In4Al2NAs5 (P3m1), at 4.5 GPa
functional: DFT-r2SCAN
unit-cell parameter a: 4.002 Å
c-axis lattice parameter: 19.78 Å
crystallographic density Dx: 5.460 g cm⁻³
average distance from each atom to its closest neighbor: 2.368 Å
d_min(Al–first shell): 1.847 Å
longest Al bond length in the first coordination shell: 2.432 Å

RbHg2InTe4 (I222)
functional: DFT-PBEsol
remark: without LO-TO splitting
highest-frequency Γ mode without LO–TO splitting: 190 cm^-1

Al1 Ga3 N3 P1 (Imm2, orthorhombic), Cm configuration, 42% heteroatomic pairs
functional: DFT-r2SCAN
E_form: -0.58 eV/atom

C₃₀H₂₀ (P1̄, triclinic)
functional: rVV10
mean atomic volume: 9.6 Å³/atom

Al3 As4 In3 P2 (Cm, monoclinic)
functional: evGW@r²SCAN
theoretical Eg^dir: 1.871 eV

Cd2Hg3ZnTe6 (Cm), at 4 GPa
functional: Stillinger-Weber (force field)
mean atomic volume: 30.3 Å³/atom

Mn1 Se4 W1 (C2/m, monoclinic)
functional: DFT-HSE06
largest local magnetic moment (spin contribution): 3.714 μ_B

SnPtS2Te2 (Imm2), -1% uniaxial strain along [010]
functional: WC
theoretical VBM–CBM gap: 0.00 eV